Simulation summary

| Compound | Space group | Case | Functional | Result |
|---|---|---|---|---|
| Zn4Sb2Te3 | P-4m2 | (100) surface | r²SCAN+rVV10 | γ_surf 0.41 J/m^2 |
| ordered Hf0.5Ti0.5N | P6_3/mmc | (10-10) slab | r2SCAN meta-GGA | γ_surf 2.11 J/m^2 |
| KTiON | I2_12_12_1 | - | GW (G₀W₀@r²SCAN) | calculated electronic band gap 4.06 eV |
| InSeS | P2_1/c | - | r²SCAN+rVV10 | atomic volume 25.8 Å^3/atom |